First-principles data

surface decomposition of Mo(NO)* to Mo* + NO* over Mo(111) by optB88-vdW//rev-vdW-DF2 (remark: this method puts whole depositions too far uphill) => ΔE of reaction with adsorbates at infinite separation -0.19 eV
CCHCHCCC* dissociation into CCHCHCC* and C* on Ru(10-11) by r²SCAN+rVV10//rev-vdW-DF2 (remark: not checked against measurements) => ΔE of reaction with adsorbates at infinite separation -0.35 eV